r²SCAN gives Ag2Au3Zn4 (C2/m) a states at Fermi level with spin-orbit coupling of 0.25 per eV per atom.

r²SCAN gives Sc2NiPdC (P4/mmm) a reflectance (450 nm) of 37 %, a reflectance (550 nm) of 53 %, a reflectance (633 nm) of 51 % and a reflectance (650 nm) of 52 %.